PET-OMat-S (machine-learned potential) predicts that Hf2TiNiSi4 (space group Pm) has an atomic volume of 15.7 Å³/atom.
DFT (PBEsol) gives the (11-20) surface of ZrTiN2 (space group P-6m2) (9.2 Å film) an electronic density of states near the Fermi level (within about 0.2 eV) of 0.545 states/eV per atom.